Formula & Space group & Functional & Hole mass (harmonic mean over directions) [m_e] \\
\hline
MgBe2ZnSe4 & P-42m & r2SCAN & 0.413 \\
MgCd$_4$Se$_3$Te$_2$ & R3m & TASK & 0.386 \\
Pb$_4$HgSTe$_4$ & R3m & rVV10 & 0.180 \\
YAuOSe & Cmme & rMS-RPBEl & 0.258 \\